DFT results

orthorhombic HfO2 (space group Pca21, no. 29), Mg on the Hf site neighboring interstitial H, charge 0, spin 1/2, about C1 symmetry, nucleus: Hf with 7 O at 2.02 to 2.24 Å, 2.24 Å from the atom with the most spin by HSE06 (remark: this charge is never the stable one; the electron may be partly the host's own; the isotropic part lacks core polarization) → isotropic hyperfine coupling constant of ¹⁷⁷Hf -16.1 MHz, dipolar ¹⁷⁷Hf hyperfine coupling constant T (A∥ = a_iso + 2T) 0.34 MHz